| Compound | Symmetry | System | Method | Resistivity from phonons at 300 K (in the basal plane) [μΩ cm] | Resistivity from phonons at 300 K (along c) [μΩ cm] | Electron-phonon coupling constant λ | Electrons' mean free path at 300 K [nm] |
|---|---|---|---|---|---|---|---|
| AgZr₄Mg | P4/mmm | cell parameters taken from MgZr₄Cu | DFT-PBEsol | 58.60 | 64.97 | 0.714 | 3.175 |